DFT results

When RbLaSnBr6 (space group P312, trigonal) (+2% equibiaxial strain in (11-20)) is calculated with sX-LDA, the calculated bandgap is 4.0 eV. When iron metagermanate (space group Pmma, orthorhombic) is calculated with r2SCAN+rVV10, the calculated bandgap is 0.0 eV. We ran HSE12+SOC on LiAlSn2O6 (space group R3, rhombohedral) and found that its calculated bandgap is 4.8 eV. We ran PBEsol on Ag5Cu3 (space group P4/mmm, tetragonal) (-1.5% [110] uniaxial strain) and found that its calculated bandgap is 0.0 eV. When Sr2CdI6 (space group C2/m, monoclinic) is calculated with r2SCAN, the calculated bandgap is 2.8 eV. When Ti3Ir2Ge3 (space group P-62m, hexagonal) is calculated with PBEsol+DMFT, the calculated bandgap is 0.0 eV. We ran PBEsol+D3 on Ca2Bi2AlBO8 (space group Cm, monoclinic) and found that its calculated bandgap is 2.5 eV. We ran HSE06 on In2STe2 (space group Cm, monoclinic) and found that its calculated bandgap is 1.9 eV.